Simulation summary

DFT-r2SCAN run on rhombohedral Mn2PtAuSb2 (R3m) finished: states at the Fermi level per eV per atom of its element (Mn 3d) = 0.10, states at the Fermi level per eV per atom of its element (Pt 5d) = 0.12, states at the Fermi level per eV per atom of its element (Au 5d) = 0.043, states at the Fermi level per eV per atom of its element (Sb 5s) = 0.017, states at the Fermi level per eV per atom of its element (Sb 5p) = 0.29
DFT-r2SCAN run on Rb2Sc(IO3)6 (R-3) finished: states at the Fermi level per eV per atom of its element (Sc 3d) = 0.024, states at the Fermi level per eV per atom of its element (I 5p) = 0.10, states at the Fermi level per eV per atom of its element (O 2p) = 0.43
DFT-r2SCAN run on tetragonal FeRh3 (I4/mmm) finished: states at the Fermi level per eV per atom of its element (Fe 3d) = 0.44, states at the Fermi level per eV per atom of its element (Rh 4d) = 0.87
DFT-r2SCAN run on hexagonal MgMnB4 (P6/mmm) finished: states at the Fermi level per eV per atom of its element (Mn 3d) = 0.57, states at the Fermi level per eV per atom of its element (B 2p) = 0.24
DFT-r2SCAN run on hexagonal Sc2GeTe (P63/mmc) finished: states at the Fermi level per eV per atom of its element (Sc 3d) = 0.21, states at the Fermi level per eV per atom of its element (Ge 4s) = 0.00, states at the Fermi level per eV per atom of its element (Ge 4p) = 0.089, states at the Fermi level per eV per atom of its element (Te 5s) = 0.00, states at the Fermi level per eV per atom of its element (Te 5p) = 0.061
DFT-r2SCAN run on orthorhombic PtCu5Zn6 (Immm) finished: states at the Fermi level per eV per atom of its element (Pt 5d) = 0.22, states at the Fermi level per eV per atom of its element (Cu 3d) = 0.076, states at the Fermi level per eV per atom of its element (Zn 3d) = 0.007
DFT-r2SCAN run on Li2PtP (R3m) finished: states at the Fermi level per eV per atom of its element (Pt 5d) = 0.35, states at the Fermi level per eV per atom of its element (P 3p) = 0.51
DFT-r2SCAN run on orthorhombic La2PdCu5 (Cmcm) finished: states at the Fermi level per eV per atom of its element (La 5d) = 0.93, states at the Fermi level per eV per atom of its element (La 4f) = 0.11, states at the Fermi level per eV per atom of its element (Pd 4d) = 0.14, states at the Fermi level per eV per atom of its element (Cu 3d) = 0.081
DFT-r2SCAN run on Fe3Pt4Cu2 (C2/m) finished: states at the Fermi level per eV per atom of its element (Fe 3d) = 0.51, states at the Fermi level per eV per atom of its element (Pt 5d) = 0.23, states at the Fermi level per eV per atom of its element (Cu 3d) = 0.11
DFT-r2SCAN run on tetragonal Mg2ZrIn (P4/mmm) finished: states at the Fermi level per eV per atom of its element (Zr 4d) = 1.38, states at the Fermi level per eV per atom of its element (In 5s) = 0.004, states at the Fermi level per eV per atom of its element (In 5p) = 0.19
DFT-r2SCAN run on tetragonal Y2Pd3AuSi4 (P-4m2) finished: states at the Fermi level per eV per atom of its element (Y 4d) = 0.50, states at the Fermi level per eV per atom of its element (Pd 4d) = 0.27, states at the Fermi level per eV per atom of its element (Au 5d) = 0.10, states at the Fermi level per eV per atom of its element (Si 3p) = 0.28
DFT-r2SCAN run on orthorhombic MgAuAl (Pnma) finished: states at the Fermi level per eV per atom of its element (Au 5d) = 0.073, states at the Fermi level per eV per atom of its element (Al 3p) = 0.51